Calculations on Au3Ni2La (space group Imm2, no. 44) with DFT (r2SCAN) yield a mean Bader charge on lanthanum atoms of 1.61 e, a mean Bader charge on nickel atoms of -0.01 e and a mean Bader charge on gold atoms of -0.53 e.

Calculations on BeKH3 (space group P2_1/c, no. 14) with DFT (r2SCAN) yield a mean Bader charge on potassium atoms of 0.84 e, a mean Bader charge on beryllium atoms of 1.63 e and a mean Bader charge on hydrogen atoms of -0.82 e.

With DFT (r2SCAN), we obtain for SrAg2ZnAl (space group Imm2) a mean Bader charge on strontium atoms of 1.41 e, a mean Bader charge on silver atoms of -0.73 e, a mean Bader charge on zinc atoms of -0.52 e and a mean Bader charge on aluminum atoms of 0.58 e.

Calculations on Rh9CoMg2 (space group P4/mmm, no. 123) with DFT (r2SCAN) yield a mean Bader charge on magnesium atoms of 1.62 e, a mean Bader charge on cobalt atoms of 0.51 e and a mean Bader charge on rhodium atoms of -0.42 e.

With r2SCAN+rVV10, we obtain for TiNaRbBr6 (space group P312, no. 149) a mean Bader charge on rubidium atoms of 0.86 e, a mean Bader charge on sodium atoms of 0.87 e, a mean Bader charge on titanium atoms of 1.97 e and a mean Bader charge on bromine atoms of -0.62 e.

With r2SCAN+rVV10, we obtain for Cr2HgO7 (space group P3_2, no. 145) a mean Bader charge on mercury atoms of 1.27 e, a mean Bader charge on chromium atoms of 2.20 e and a mean Bader charge on oxygen atoms of -0.81 e.

With r2SCAN+U+rVV10, we obtain for PdCoCs2O4 (space group C2/m, no. 12) a mean Bader charge on cesium atoms of 0.86 e, a mean Bader charge on cobalt atoms of 1.51 e, a mean Bader charge on palladium atoms of 0.85 e and a mean Bader charge on oxygen atoms of -1.02 e.

Calculations on Ga2Mg2Se4S (space group P-3m1, no. 164) with r2SCAN+rVV10 yield a mean Bader charge on magnesium atoms of 1.69 e, a mean Bader charge on gallium atoms of 1.08 e, a mean Bader charge on selenium atoms of -0.97 e and a mean Bader charge on sulfur atoms of -1.68 e.